{"formula": "TiTa3S6", "sg": "P6322", "xc": "r2SCAN+rVV10", "remark": "the magnetic order is undecided", "total magnetic moment per atom [Bohr magnetons per atom]": 0.1}